Simulation summary

At the PBEsol level, Ti₂TaCo₃ [#74] shows an elastic Debye temperature θD of 384.7 K.

At the r2SCAN+rVV10 level, the (110) face of Sc₄NbCo₅ [#123] (8.7 Å thick film) shows a magnetic moment per atom of 0.24 μB per atom.

At the HSE06 level, a slab cut parallel to the (110) plane of ScPtGaAl (roughly 12 angstroms thick, using the ordered phase's crystallographic axes, outermost scandium atoms replaced by titanium) shows a calculated bandgap of 0.00 eV.

At the optB86b-vdW level, CaZrP₂ [#160] shows a N(E) within ~0.2 eV of EF of 0.201 states/eV per atom and an average vF of 4.737 10⁵ m/s.

At the PBEsol level, CsKO₈Cl₂ [#166] shows an average volume per atom of 17.1 Å³ per atom.

At the r2SCAN level, the (001) surface of Pd2InSb [P21/c] (9.2 Å film) shows a mean nearest-neighbour distance of 2.654 Å, a z_max − z_min of the slab's atomic positions of 8.599 Å and a shortest interatomic distance d_min of 2.582 Å.

According to MS-PBEl, Ba₂Mg₂BiAsH₂ [#11] has a calculated bandgap of 1.08 eV.

At the PBEsol level, the (101) face of Ti₆CBi₂ [#139] (9.7 Å thick film) shows a specific surface energy of 1.32 J/m2.

According to LDA, a C atom occupying an As lattice site (C_As) in Ba₂CdAsBi [#36] (1 in every 6 substituted) (remark: doubtful: it includes the strain energy of another functional's geometry) has an energy of substitution of 4.77 eV.

According to PBEsol, the (112̄0) face of TlMnSbI₆ [#149] (3.8 Å thick film) has a conduction band minimum below the vacuum level of 4.27 eV.

According to r2SCAN, Al substituting for Ge (next to 2 Si and 2 Sn) in Sn3Ge2Si7 [Pm] (1 in 4) has an energy of substitution of 0.44 eV.

According to HSE06, the (001) face of Co₄AgSe₈ [#216] (14.9 Å thick film) (remark: doubtful: it includes the strain energy of another functional's geometry) has a specific surface energy of 0.42 J/m2.